We ran r²SCAN on Rb2AcF5 (Cmcm) and found that its ΔH_f is -3.67 eV per atom.
We ran the study of a defect (r2SCAN+rVV10, against HSE06's band edges) on interstitial hydrogen in AsSe2 (C2) and found that its defect formation energy E_f (E_F at midgap, most favorable chemical potentials) is 1.31 eV.
When Ti3Te2O12 (P321) is calculated with r²SCAN, the magnetic moment per atom is 0.00 μB per atom.
When Mn2FeN3 (Cmcm) is calculated with r²SCAN, the cell volume per atom is 10.5 A^3/atom.
When KC6 (P63/mmc) is calculated with r2SCAN+rVV10, the ΔH_f is -0.05 eV per atom.
When a TiTa3Si2(131) slab (Cmmm) is calculated with r²SCAN, the surface formation energy is 2.66 J/m^2.
We ran r²SCAN on Y2AgGaO5 (P31m) and found that its self-trapping energy E_ST of a hole is 0.22 eV and its self-trapped hole level depth is 1.52 eV.
When Ti3Bi (I4/mmm) is calculated with GGA-PBEsol, the ρ_calc is 8.04 g cm⁻³, the energy above the convex hull of competing phases is 79 meV atom⁻¹ and the density of states at the Fermi energy is 1.29 per eV per atom.
When KSc3O5 (Pnma) is calculated with r2SCAN+rVV10, the G-modulus is 55 GPa and the Young's modulus (Y) is 138 GPa.
When TlBi7Sc8(BO3)16 (R-3) is calculated with r2SCANh, the cell volume per atom is 11.2 A^3/atom.
We ran r²SCAN on PaVO5 (Pnma) and found that its cell volume per atom is 16.8 A^3/atom.
We ran r2SCAN0 on Ba7Ca8CdO16 (Pmn21) and found that its ρ_calc is 4.98 g cm⁻³.